## zirconium orthogermanate (ZrGeO4) (space group #119)
r2SCAN results
formation energy from the elements: -2.7 eV/atom

## Mg2AgCd (space group #225), external pressure of 8 GPa
r2SCAN results
calculated bandgap: 0.0 eV

## SrAlSn (space group P-6m2)
AM05 results
density of states N(E) averaged over approximately EF ± 0.2 eV: 0.381 states/eV per atom
average vF: 6.574 10⁵ m/s

## HfZr2TiO8 (space group #21), biaxially strained by +3% in the (001) plane
r2SCAN results
remark: doubtful
conduction-band effective mass: 1.05 m0